Q: What does PBEsol give for Ba4Sn3TeS12 (Pm)?
A: The mean Te–neighbor distance (3 nearest neighbors) is 2.533 Å and the mean Sn–neighbor distance (3 nearest neighbors) is 2.526 Å.

Q: What does r2SCAN give for monoclinic GaAlSTe2 (#9)?
A: The mean Te–neighbor distance (3 nearest neighbors) is 2.661 Å.

Task: estimate the r²SCAN+D3(BJ) result for HfZrTiTeSe5 (Cm).
Answer: mean Te–neighbor distance (3 nearest neighbors) 2.838 Å and mean Se–neighbor distance (3 nearest neighbors) 2.639 Å

Q: What does r²SCAN+D3(BJ) give for NbSn2PtTe7Se (Pm)?
A: The mean Te–neighbor distance (3 nearest neighbors) is 2.862 Å and the mean Se–neighbor distance (3 nearest neighbors) is 2.673 Å.

Task: estimate the r²SCAN+rVV10 result for WHfTe3S (Cm).
Answer: mean Te–neighbor distance (3 nearest neighbors) 2.846 Å and mean S–neighbor distance (3 nearest neighbors) 2.427 Å

Task: estimate the r²SCAN+D3(BJ) result for monoclinic ordered Bi3Te1.5S2.5 (#8).
Answer: mean Te–neighbor distance (3 nearest neighbors) 3.050 Å and mean S–neighbor distance (3 nearest neighbors) 2.817 Å

Q: What does r²SCAN+D3(BJ) give for monoclinic Zr4Se2TeS5 (#8)?
A: The mean Te–neighbor distance (3 nearest neighbors) is 2.888 Å and the mean S–neighbor distance (3 nearest neighbors) is 2.568 Å.

Task: estimate the rev-vdW-DF2 result for triclinic W2SnTe2S2Se2 (#1).
Answer: mean Te–neighbor distance (3 nearest neighbors) 2.877 Å

Q: What does r²SCAN+D3(BJ) give for monoclinic HfZrTaTe4Se2 (#8)?
A: The mean Te–neighbor distance (3 nearest neighbors) is 2.861 Å and the mean Se–neighbor distance (3 nearest neighbors) is 2.642 Å.

Task: estimate the rev-vdW-DF2 result for monoclinic InSb2Te3Se (#6).
Answer: mean Te–neighbor distance (3 nearest neighbors) 3.070 Å and mean Se–neighbor distance (3 nearest neighbors) 2.901 Å

Task: estimate the r²SCAN+D3(BJ) result for Bi2TeSe2 (Cm).
Answer: mean Te–neighbor distance (3 nearest neighbors) 3.027 Å and mean Se–neighbor distance (3 nearest neighbors) 2.972 Å

Task: estimate the r2SCAN result for monoclinic VIr2TeSe5 (#8).
Answer: mean Te–neighbor distance (3 nearest neighbors) 2.668 Å and mean Se–neighbor distance (3 nearest neighbors) 2.508 Å

Q: What does HSE06+D3 give for monoclinic In2Al5GaTeSe3S4 (#8)?
A: The mean Te–neighbor distance (3 nearest neighbors) is 2.750 Å and the mean Se–neighbor distance (3 nearest neighbors) is 2.483 Å.

Q: What does HSE06 give for monoclinic CsRbAg6Te2S2 (#8)?
A: The mean Te–neighbor distance (3 nearest neighbors) is 2.649 Å and the mean S–neighbor distance (3 nearest neighbors) is 2.409 Å.

Q: What does r2SCAN give for Hf5Te8 (C2/m)?
A: The mean Te–neighbor distance (3 nearest neighbors) is 2.886 Å.